Computed values

Ca3AlN3 (P4/mmm) was studied in PBEsol, where its V/N equals 16 Å³/atom.